1. Lu2Ru2O7 (Fd-3m), (100) surface, ending in half a plane of Lu2Ru2 over O: DFT (r2SCAN) surface relaxation Δz of the outer Lu atoms (relative to the slab center, outward positive) -0.48 Å, surface relaxation Δz of the outer Ru atoms (relative to the slab center, outward positive) -0.90 Å
2. C (Fd-3m), (110) surface, ending in half a plane of C over C: DFT (r2SCAN) surface relaxation Δz of the outer C atoms (relative to the slab center, outward positive) -0.13 Å
3. (101)-oriented ULiN2 surface (No. 141), Li-terminated, with N beneath: DFT (r2SCAN) surface relaxation Δz of the outer Li atoms (relative to the slab center, outward positive) -0.23 Å
4. (110)-oriented rock-salt TaC surface, TaC-terminated, with TaC beneath: DFT (r2SCAN) surface relaxation Δz of the outer Ta atoms (relative to the slab center, outward positive) -0.18 Å, surface relaxation Δz of the outer C atoms (relative to the slab center, outward positive) 0.01 Å
5. (101)-oriented AlGa4Fe surface (No. 140), terminated by half a layer of Ga2Al, with Ga beneath: DFT (r2SCAN) surface relaxation Δz of the outer Al atoms (relative to the slab center, outward positive) -0.10 Å
6. CaYAu2Ga4 (Amm2), (100) surface, ending in half a plane of CaAu over Ga: DFT (r2SCAN) surface relaxation Δz of the outer Ca atoms (relative to the slab center, outward positive) -0.16 Å, surface relaxation Δz of the outer Au atoms (relative to the slab center, outward positive) -0.51 Å
7. K3NdV2O8 (P21/m), (100) surface, ending in half a plane of K over O: DFT (r2SCAN) surface relaxation Δz of the outer K atoms (relative to the slab center, outward positive) -0.27 Å
8. (114)-oriented InMg7 surface (No. 139), InMg7-terminated, with InMg7 beneath: DFT (r2SCAN) surface relaxation Δz of the outer Mg atoms (relative to the slab center, outward positive) 0.05 Å, surface relaxation Δz of the outer In atoms (relative to the slab center, outward positive) 0.02 Å
9. (011)-oriented orthorhombic CoP surface, P-terminated, with Co beneath: DFT (r2SCAN) surface relaxation Δz of the outer P atoms (relative to the slab center, outward positive) -0.07 Å
10. (110)-oriented Cu2Sc surface (No. 139), Cu2Sc-terminated, with Cu2Sc beneath: DFT (r2SCAN) surface relaxation Δz of the outer Cu atoms (relative to the slab center, outward positive) -0.15 Å, surface relaxation Δz of the outer Sc atoms (relative to the slab center, outward positive) 0.14 Å
11. (010)-oriented gamma-V2Cu2O7 surface, O-terminated, with O and Cu2O beneath: DFT (r2SCAN) surface relaxation Δz of the outer O atoms (relative to the slab center, outward positive) -0.08 Å
12. (210)-oriented TiP2 surface (No. 62), terminated by half a layer of P, with P beneath: DFT (r2SCAN) surface relaxation Δz of the outer P atoms (relative to the slab center, outward positive) -0.03 Å
13. (110)-oriented Rh6La2B surface (No. 225), terminated by half a layer of Rh, with La2Rh2B beneath: DFT (r2SCAN) surface relaxation Δz of the outer Rh atoms (relative to the slab center, outward positive) -0.40 Å
14. (010)-oriented fergusonite NbGdO4 surface, terminated by 2 O, with Gd beneath: DFT (r2SCAN) surface relaxation Δz of the outer O atoms (relative to the slab center, outward positive) -0.04 Å
15. LaAuO3 (Pbcm), (010) surface, ending in LaO2 over Au: DFT (r2SCAN) surface relaxation Δz of the outer La atoms (relative to the slab center, outward positive) -0.21 Å, surface relaxation Δz of the outer O atoms (relative to the slab center, outward positive) -0.02 Å
16. (101)-oriented AuCd-type PtMo surface, Mo-terminated, with Pt beneath: DFT (r2SCAN) surface relaxation Δz of the outer Mo atoms (relative to the slab center, outward positive) -0.22 Å
17. BaSb3 (C2/m), (100) surface, ending in Sb over 2 Sb: r2SCAN+rVV10 surface relaxation Δz of the outer Sb atoms (relative to the slab center, outward positive) -0.85 Å
18. (001)-oriented C26H20N4O18Tb2 surface (No. 2), terminated by O (out of HO), with HN (out of H2N), H (out of H2N), C, C, H (out of HO) and C beneath: r2SCAN+rVV10 surface relaxation Δz of the outer O atoms (relative to the slab center, outward positive) -1.08 Å
19. (100)-oriented Mg surface (No. 139), terminated by half a layer of Mg, with Mg beneath: DFT (r2SCAN) surface relaxation Δz of the outer Mg atoms (relative to the slab center, outward positive) -0.21 Å
20. (100)-oriented SrTiP2O8 surface (No. 15), terminated by half a layer of Sr, with O beneath: DFT (r2SCAN) surface relaxation Δz of the outer Sr atoms (relative to the slab center, outward positive) -0.34 Å
21. (101)-oriented SnNi2Y2 surface (No. 71), terminated by half a layer of Ni, with Y beneath: DFT (r2SCAN) surface relaxation Δz of the outer Ni atoms (relative to the slab center, outward positive) -0.34 Å
22. (001)-oriented Ag2K3F7 surface (No. 68), terminated by 2 F, with K3Ag2F3 beneath: DFT (r2SCAN) surface relaxation Δz of the outer F atoms (relative to the slab center, outward positive) -0.35 Å
23. (110)-oriented Hf5Si4 surface (No. 92), Hf5Si4-terminated, with 2 Si beneath: DFT (r2SCAN) surface relaxation Δz of the outer Si atoms (relative to the slab center, outward positive) 0.12 Å
24. (010)-oriented ZnBaCl4 surface (No. 60), terminated by 2 Cl, with Ba beneath: r2SCAN+rVV10 surface relaxation Δz of the outer Cl atoms (relative to the slab center, outward positive) 0.03 Å
25. C2H2AgClN2S2 (P212121), (001) surface, ending in H over N: r2SCAN+rVV10 surface relaxation Δz of the outer H atoms (relative to the slab center, outward positive) 0.04 Å
26. LuAuSi (P-6m2), (0001) surface, ending in half a plane of Lu over Au: DFT (r2SCAN) surface relaxation Δz of the outer Lu atoms (relative to the slab center, outward positive) -0.25 Å
27. Ba2YNbO6 (Fm-3m), (110) surface, ending in 2 O over Ba2YNbO2: DFT (r2SCAN) surface relaxation Δz of the outer O atoms (relative to the slab center, outward positive) -0.17 Å
28. Hg(NO3)I (Pnma), (001) surface, ending in I over 2 O: r2SCAN+rVV10 surface relaxation Δz of the outer I atoms (relative to the slab center, outward positive) 0.04 Å
29. (01-12)-oriented CaMnB2O6 surface (No. 148), terminated by half a layer of O, with B, O, half a layer of O and CaMn beneath: r2SCAN+U surface relaxation Δz of the outer O atoms (relative to the slab center, outward positive) -1.82 Å
30. (01-12)-oriented Mo6SmS8 surface (No. 148), terminated by half a layer of S, with Mo beneath: DFT (r2SCAN) surface relaxation Δz of the outer S atoms (relative to the slab center, outward positive) 0.07 Å
31. (010)-oriented NbKO3 surface (No. 38), terminated by half a layer of O, with KNbO beneath: DFT (r2SCAN) surface relaxation Δz of the outer O atoms (relative to the slab center, outward positive) -0.15 Å
32. (100)-oriented orthorhombic BaGe2 surface, Ba-terminated, with Ge beneath: DFT (r2SCAN) surface relaxation Δz of the outer Ba atoms (relative to the slab center, outward positive) -0.22 Å